Simulation summary

Formula & Symmetry & Method & Total magnetic moment per atom [μ_B/atom] \\
\hline
Cs$_2$KMnI$_6$ & No. 164 & r2SCAN+U+rVV10 & 0.40 \\